Calculated properties

We ran DD-r²SCAN on a P-on-Si substitution paired with a B-on-Si substitution (P$_\text{Si}$–B$_\text{Si}$) in α-quartz SiO$_2$ (P3$_2$21, no. 154) (net spin 1 μB at charge -1 and 0 μB at charge -2, in a metastable form at charge -2) (remark: one charge is never the lowest (negative U); the pair isn't bound at some charges) and found that its total mass-weighted distortion ΔQ (-1/-2) is 4.48 amu^½ Å and its maximum atomic displacement between charge states -1 and -2 is 0.61 angstrom.
We ran r2SCAN on Bi on Si's site next to Te on Si's site in diamond cubic Si (Fd-3m) (net spin 0 μB at charge +3 and 1 μB at charge +2) (remark: one charge is never the lowest (negative U); the pair isn't bound at some charges; one charge would lose its carrier to a band) and found that its total mass-weighted distortion ΔQ (+3/+2) is 3.68 amu^½ Å and its maximum atomic displacement between charge states +3 and +2 is 0.25 angstrom.
When C on Al's site in wurtzite AlN (P63mc) (net spin 1 μB at charge -2 and 0 μB at charge -3, in a metastable form at charge -2) is calculated with r2SCAN (remark: one charge is never the lowest (negative U)), the total mass-weighted distortion ΔQ (-2/-3) is 1.40 amu^½ Å and the maximum atomic displacement between charge states -2 and -3 is 0.15 angstrom.
When interstitial O near the interface of Hf0.5Zr0.5O2/SiO2 on Si(001) (1.5 Å into the amorphous SiO2 from interface 3, the second interface of SiO2 with Hf0.5Zr0.5O2, bonded to 1 O + 1 Si at charge 0, bonded to 2 Si at charge -2) is calculated with HSE06 (remark: one site in one model; one charge is only metastable; not converged with the cell's size; this method missed its lab check; includes rebonding), the mass-weighted distortion ΔQ (-1/-2) is 12.8 amu^½ Å.
We ran r2SCAN on an Ir-on-Ga substitution (Ir$_\text{Ga}$) in cubic GaAs (net spin 0 μB at charge +2 and 1 μB at charge +1) and found that its total mass-weighted distortion ΔQ (+2/+1) is 2.29 amu^½ Å and its maximum atomic displacement between charge states +2 and +1 is 0.10 angstrom.
When interstitial Fe (Fe$_\text{i}$) in hexagonal GaN (net spin 4 μB at charge +2 and 3 μB at charge +1) is calculated with HISS, the total mass-weighted distortion ΔQ (+2/+1) is 1.86 amu^½ Å and the maximum atomic displacement between charge states +2 and +1 is 0.13 angstrom.
When the O vacancy paired with a Sr-on-Hf substitution (V$_\text{O}$–Sr$_\text{Hf}$) in monoclinic HfO$_2$ (P2$_1$/c, no. 14) (on the O site with 3 Hf neighbours at a mean 2.08 Å, net spin 0 μB at charge +2 and 1 μB at charge +1, in a metastable form at charge +1) is calculated with HISS (remark: one charge is never the lowest (negative U)), the total mass-weighted distortion ΔQ (+2/+1) is 3.59 amu^½ Å and the maximum atomic displacement between charge states +2 and +1 is 0.31 angstrom.
When a Cu-on-Al substitution (Cu$_\text{Al}$) in sapphire (Al$_2$O$_3$) (net spin 1 μB at charge -1 and 0 μB at charge -2) is calculated with DD-r²SCAN, the total mass-weighted distortion ΔQ (-1/-2) is 3.65 amu^½ Å and the maximum atomic displacement between charge states -1 and -2 is 0.41 angstrom.